| Formula | System | Theory | Remark | Site-averaged magnitude of C_Q for ¹⁷O coordinated to 2 In and 1 Zn (5 sites) [MHz] | Size of the quadrupole coupling C_Q of ¹⁷O (mean over the 3 sites where it's bonded to 3 In) [MHz] | Site-averaged magnitude of C_Q for ¹⁷O coordinated to 1 In and 1 Ga (4 sites) [MHz] | Size of the quadrupole coupling C_Q of ¹⁷O (mean over the 3 sites where it's bonded to 1 In, 1 Ga and 1 Zn) [MHz] |
|---|---|---|---|---|---|---|---|
| amorphous InGaZnO4 of low density (5.53 g/cm³) | hydroxyl's O at interstitial H (charge +1) | HSE06 on r²SCAN geometries | such values missed their lab check; a learned potential made the glass; some sites aren't minima in HSE06; some sites include a lasting rearrangement of the glass | 5.20 | 5.45 | 6.78 | 5.51 |